Calculated properties

formula & space group & case & theory & remark & result \\
\hline
amorphous Ga-Zn mixed oxide with a molar Ga-to-Zn ratio of 2:1 & - & O atom (neighbours Ga at 1.92 Å (which has 4 O), Zn at 1.94 Å (4 O), Zn at 2.00 Å (4 O), Zn at 2.16 Å (4 O)), defect-free, quenched sample 4, 1 eV broadening, energy scale calibrated to ZnO's measured peak & r2SCAN with a full core hole & such values missed their lab check; a learned potential made the glass & onset of the O K-edge absorption (where the cross-section reaches 0.25 Mb) 532.41 eV; centroid of the O K-edge absorption (over 528 to 548 eV) 538.78 eV; peak energy of the O K-edge absorption (1st of 4 peaks) 534.8 eV; peak energy of the O K-edge absorption (2nd of 4 peaks) 537.9 eV; peak energy of the O K-edge absorption (3rd of 4 peaks) 541.8 eV; peak energy of the O K-edge absorption (4th of 4 peaks) 544.8 eV \\
praseodymium-doped Hf0.5Zr0.5O2 in the polar Pca2_1 phase, Pr on 6.25% of cation sites with compensating V_O on 1.56% of O sites & - & stress-free, one quasi-random Hf15Zr15Pr2O63 cell, lowest unconstrained path found for polarization reversal in 32 formula units & r2SCAN+rVV10 & not checked against measurements & switching barrier 41.3 meV per formula unit \\
added oxygen atom in amorphous Ru46W28N26 & - & in one cell, at the highest saddle of the easiest endless path, with nearby atoms W 1.95, Ru 1.98, Ru 2.00 Å away, without zero-point energy & r2SCAN & not checked against measurements; for H in metallic glasses such barriers are mostly above the measured ones; a learned potential made the glass & activation energy of permeation (per atom, from triplet O2 gas) -0.18 eV \\
amorphous 3:2:1 indium-gallium-zinc oxide & - & O atom (bonded to 2 In, 1 Ga and 1 Zn; 3.41 Å from the defect) at an O vacancy with one H 2.4 Å away (charge -1; as H on metal; the missing O was bonded to 1 In, 1 Ga and 2 Zn; the metals nearest to the vacant site are In at 1.7 Å, In at 1.9 Å, Ga at 2.5 Å, In at 2.5 Å and In at 3.4 Å) & r2SCAN & such values missed their lab check; a learned potential made the glass; it may ionize in a larger cell; metals trap two of the electrons, and in HSE06 such forms are almost never as stable as charge +1 & quadrupole coupling C_Q of ¹⁷O 1.45 MHz; field-gradient asymmetry η 0.43 \\
amorphous 2:1:2 indium-gallium-zinc oxide & - & H atom (of a hydroxyl; nearest O at 0.975 and 2.15 Å; its O has Ga at 1.86 Å (which has 4 O), Zn at 2.00 Å (4 O)) at interstitial H (charge +1; as a hydroxyl; nearest metals Ga at 2.4 Å, Zn at 2.4 Å, Ga at 2.9 Å, Zn at 3.0 Å and In at 3.3 Å) & HSE06 on r2SCAN geometries & such values missed their lab check, which had only other elements; a learned potential made the glass & quadrupole coupling C_Q of ²H 0.270 MHz; field-gradient asymmetry η 0.07 \\
amorphous 1:3:2 indium-gallium-zinc oxide & - & O atom (bonded to 2 Ga and 1 Zn at 1.82 to 1.97 Å), defect-free, quenched sample 6 & LAK on r2SCAN geometries & such values missed their lab check; a learned potential made the glass & quadrupole coupling C_Q of ¹⁷O 5.37 MHz \\
pristine (-111) facet of m-ZrO2 & - & C atom (bonded to 3 H and Si; one of 3 alike) of intact adsorbed SiMe3(OMe), coverage 0.75 per nm² & HSE06 ΔSCF on r2SCAN+rVV10 geometries & not checked against measurements; at best metastable, as a reacted form is lower & core-level C 1s binding-energy shift (relative to C bonded to 3 H and Si in gaseous SiMe3(OMe)) 0.28 eV \\
clean (0001) surface of cobalt & - & C atom (in C6H14N; bonded to H, N and 2 C; one of 2 alike) of the adsorbed product of the step SiH3(NiPr2) → SiH3* + NiPr2*, coverage 1.19 per nm² & r2SCAN+rVV10 & the product may have lower forms & bond length C-H 1.12 Å; bond length C-N 1.49 Å; bond length C-C 1.53 Å; height above the adsorbate-free surface's top heavy atom 2.6 Å \\
gaseous BH(AsH3) & - & name: (arsine)hydridoboron & G0W0@ωB97X-D3(BJ)//ωB97X-D3(BJ) & not checked against measurements; a ground state's spin is unsure; a species has a lower, rearranged form & binding energy of occupied level 7 (counted from the highest, with levels of like energy grouped) 14.7 eV; binding energy of occupied level 8 (counted from the highest, with levels of like energy grouped) 15.1 eV; binding energy of occupied level 9 (counted from the highest, with levels of like energy grouped) 16.3 eV; binding energy of occupied level 10 (counted from the highest, with levels of like energy grouped) 22.2 eV \\
Ru & P63/mmc & Zn randomly substituted for Ru, 12.0 per 100 lattice sites, atoms at rest, averaged over directions & LDA + Kubo-Greenwood on PBEsol geometries & - & residual resistivity 64.1 μΩ cm; residual resistivity per defect concentration 5.4 μΩ cm per % of sites \\
Sb-doped α-Ga2O3 (R-3c) with 3.12% of the Ga sites substituted (1.3×10²¹ cm⁻³) & - & periodic array of neutral dopants, at the undoped r2SCAN lattice, no spin-orbit coupling & LAK on r2SCAN geometries & not checked against measurements & calculated band gap of the undoped host 3.834 eV; calculated gap between the doped cell's filled and empty bands (at the sampled k-points) 1.420 eV \\
amorphous Si28B24N54C8H10 cell representing SiBCN with 8 at.% H & - & reaction Si-N + HBr → Si-Br + H-N of one molecule with one Si-N bond, at one 1.67 Å bond picked as typical, with the attacked Si bonded to 3 N and 1 C, and the leaving N to 3 Si at angles of 124° and 140° to the bond, in the product & r2SCAN+rVV10 & the glass is a bond-switching model; other bonds change too; the attacked bond doesn't fully break & Bader charge of the attacked Si 2.94 e; Bader charge of the leaving N -2.06 e; Bader charge of the molecule's Br -0.73 e; Bader charge of the transferred H 0.46 e \\
α-AlF3(01-12) plus one AlF3 unit & - & reaction Al* + F* + iPrOH(g) → Al(OiPr)* + HF(g) at the added Al atom (originally bonded to 5 F), 1.92 nm² cell & ωB97M-V//r2SCAN+rVV10 & not checked against measurements & reaction energy of the ligand's uptake -0.22 eV \\
SiOₓ glass (x = 1.75, simulated as Si40O70) & - & reaction Si-O + H2 → Si-H + H-O of one molecule with one Si-O bond, at one 1.62 Å bond picked as typical, with the attacked Si bonded to 4 O, and the leaving O to 2 Si at an angle of 125° to the bond & r2SCAN on r2SCAN+rVV10 geometries & the same calculation in r2SCAN+rVV10 missed its lab check on reaction energies; the glass is a bond-switching model & reaction energy (from the free gas and the empty glass, negative if favourable) 1.70 eV \\
ferroelectric orthorhombic HfO2 & - & C replacing O adjacent to Mg replacing Hf, charge +2, at a 3-fold site of O, C1 symmetry, local vibrational mode: the 2nd highest of 3, mainly a stretch of O-C & r2SCAN & its lab check passed, but had no case like this & isotope shift of the harmonic wavenumber (¹³C in place of ¹²C at the defect's C) -30.3 cm-1; isotope shift of the harmonic wavenumber (¹⁸O in place of ¹⁶O at an O 1.32 Å from the defect's C) -19.4 cm-1 \\
an N vacancy near the interface of Si3N4 on GaN(1-100) & - & 1.6 Å into the GaN from interface 2, at a site bonded to 4 Ga & TASK & one site in one model; a charge may be bound only by the small cell; the same calculation in HSE06 missed its lab check & effective correlation energy U (charge -2) -0.16 eV \\
gaseous Ge(OH)(iPr-amd) & - & name: (N,N'-diisopropylacetamidinato)(hydroxo)germanium & binary-encounter-Bethe (BEB) theory on Hartree-Fock orbitals with an ωB97M-V threshold & not checked against measurements & electron energy at the peak of the ionization cross section 76 eV \\
alpha-quartz GeO2 & P3121 & Hf on Ge's site next to Hf on Ge's site, charge +1, spin 1/2, about C1 symmetry, nucleus: Ge with 4 O at 1.72 to 1.75 Å, 3.68 Å from the atom with the most spin & HSE06 & a lower, rearranged state exists; the sign means little, as η is near 1 & quadrupole coupling eQVzz/h of ⁷³Ge 17.9 MHz; field-gradient asymmetry η 0.93 \\
vitreous Nb2O5 & - & one triplet O2 molecule, at one cell's bottleneck, in a ring of 6 Nb and 6 O atoms, centred 2.33 Å from the nearest atom of the undisturbed glass, closest contact O to O 2.57 Å & transition-state theory on r2SCAN+rVV10 & not checked against measurements; a learned potential made the glass; bonds of the glass change; the search can miss sites where the gas takes an electron or reacts; uncertain by an order of magnitude or more; a real film may be far more permeable & log10 of the permeability in mol/(m s Pa) (that cell's, dilute gas, 25 °C) -22.4; log10 of the permeability in mol/(m s Pa) (that cell's, dilute gas, 200 °C) -19.7; log10 of the permeability in mol/(m s Pa) (that cell's, dilute gas, 400 °C) -18.3 \\
F occupying the oxygen site in a-InGaZnO4 cooled from the melt at 270 K/ps & - & at an O site originally bonded to Zn at 1.87 Å, Zn at 1.98 Å, In at 2.08 Å, In at 2.22 Å, Fermi level at the conduction band minimum, against ½F2 and ½O2 & HISS & a learned potential made the glass; not checked against measurements; one site in one model & formation energy (charge +1) -0.79 eV \\
α-cristobalite SiO2(101) with 4.9 single silanols per nm² & - & C atom (in a molecule with no bond to the surface; bonded to 3 H and N; one of 4 alike) of intact adsorbed Zr(NEtMe)4, coverage 0.61 per nm² & HSE06 ΔSCF on r2SCAN+rVV10 geometries & not checked against measurements; at best metastable, as a reacted form is lower & core-level C 1s binding-energy shift (relative to C bonded to 3 H and N in gaseous Zr(NEtMe)4, a mean over 4 such atoms) 0.08 eV \\
Re_6 on clean GaN(10-10) & - & lowest flat-lying form & r2SCAN+rVV10 & the flat form isn't level & shortest Re-Re distance within the cluster 2.23 Å; shortest distance to a surface N atom 1.91 Å; net Bader charge on the cluster 1.29 e; net Hirshfeld spin moment on the cluster 0.1 μB; adhesion energy against the free cluster frozen in this shape (positive if bound) 13.65 eV \\
single Ge adatom on clean InP(110) & - & - & HSE06//r2SCAN+rVV10 & the same calculation in r2SCAN+rVV10 missed its lab check on barriers & hopping diffusion barrier in the easiest direction 0.335 eV; hopping diffusion barrier in the second easiest direction 0.660 eV \\
Ge_i in amorphous Ti35Al15N50 & - & relaxed from the largest voids, mean over sites & r2SCAN & this method missed its lab check; a learned potential made the glass; single hops understate the barrier to diffusion & barrier of the easiest single hop 1.87 eV; solution energy at the easiest hop's saddle (against bulk Ge) 3.33 eV \\